Simulation summary

Calculations on SrAl2HfO6 (P4/mmm) with SevenNet-l3i5 (machine-learned potential) (remark: without LO-TO splitting) yield a highest phonon wavenumber at q = 0 (without LO–TO splitting) of 932 cm-1.
Calculations on hexagonal FeMnP with PET-OMat-S (machine-learned potential) yield a lowest ω_opt(Γ) (< 0 if imaginary) of 159.3 cm-1.